Simulation summary

* Au2Ag8InSb (C2/m): HSE06 atomic volume 18.6 Å³ per atom
* Cs2Hg3Hf2S8 (P-1): HSE06 (remark: without LO-TO splitting) ω_max(Γ) 380 cm⁻¹
* Au3V (P4/mmm, #123): mBEEF (remark: not the ground state; doubtful) density of states within about 0.2 eV of the Fermi energy 0.797 states/eV per atom, mean carrier speed at the Fermi energy 4.197 10⁵ m/s
* GaV (Cmmm, #65): LDA atomic volume 13.2 Å³ per atom
* Al3PSb2 (I-4m2, #119), (001) in-plane biaxial strain of -1.5%: PET-OMAD-S (machine-learned potential) ΔE vs. the undeformed cell 3.244 meV/atom, average in-plane normal stress (+ tensile, − compressive) -1.314 GPa
* BaCl6In2Pb (R3, #146): HSE06 second-order elastic constant C13 9.86 GPa, second-order elastic constant C33 12.51 GPa, second-order elastic constant C44 6.07 GPa, Voigt-Reuss-Hill Poisson ratio ν_VRH 0.351, longitudinal sound velocity v_l (polycrystalline) 2.266 km/s, transverse wave speed c_T in a polycrystalline solid 1.087 km/s
* CuLa2Sc (P4mm, #99), at the lattice parameters of La2ScAg: HSE06 calculated bandgap 0.00 eV
* SSe2TeZn4 (P4/mmm, #123): BEEF-vdW density of states within about 0.2 eV of the Fermi energy 0.318 states/eV per atom
* RbKAuAs (P21/m), -2.25% biaxial strain in the (010) plane, other dimensions held: PBEsol (remark: without LO-TO splitting) ω_max(Γ) 220 cm⁻¹
* Br3H3S3TiZr2 (Cm, #8): RPA@r²SCAN formation energy per atom -1.28 eV per atom
* Al5MoNbPt (Pmm2, #25): PBEsol bulk resistivity at room temperature 54.3 μΩ·cm
* Mg5SSeTe3 (R3m, #160): HSE06 calculated direct gap E_g,dir 2.534 eV
* Ga3PtSi2Y3 (P-62m, #189): PBEsol (remark: without LO-TO splitting) ω_max(Γ) 320 cm⁻¹
* In3PSb2 (P3m1, #156): LDA bulk modulus 52 GPa
* Ba3In4O9 (R-3, #148): GW (G₀W₀@HSE06) calculated direct gap E_g,dir 3.397 eV
* HfKO3 (C2/m, #12): PBEsol bulk modulus 110 GPa